We ran MACE-MPA-0+D3(BJ) (machine-learned potential) on Ga2SiSe in I-42d, No. 122 and found that its volume is 22.7 Å³ per atom.
When AlW5 in C2/m, No. 12 is calculated with DFT (PBEsol), the volume is 15.5 Å³ per atom.